Computed values

We ran r2SCAN+U on CaAc2VO6 (P21/c) and found that its Neel temperature is 2.5 K, its mean field temperature is 6.6 K, its Curie Weiss temperature is -6.0 K, its magnon bandwidth is 3.6 meV and its fastest magnon speed is 2.6 km/s.